At the MACE-MPA-0 (machine-learned potential) level, BaSr3Mg2Sb4 [Cm] shows an energy of formation of -0.9 eV per atom.